Crystal; System; Method; Remark; Estimated kinetic energy remaining in the outward motion of F once free of the surface, given a recoil of 4.362 eV [eV]; Estimated kinetic energy remaining in the outward motion of F once free of the surface, given a recoil of 6.334 eV [eV]
fluorinated bixbyite In2O3(111), with 10.1 F per nm²; recoil ejection of F from the surface, topmost F, bonded to 1 surface In atom, initial velocity along the outward normal, 1.78 nm² supercell, T = 0 K; r²SCAN molecular dynamics; not checked against measurements; 0.13; 2.08